Computed values

| crystal | system | theory | remark | mixing energy relative to isostructural SnGeO4 and SnGeSe4 sheets [meV per atom] |
|---|---|---|---|---|
| Sn2Ge2Se5O3 | free-standing 2D crystal | PW91 | doubtful: it includes the strain energy of another functional's geometry | 175.9 |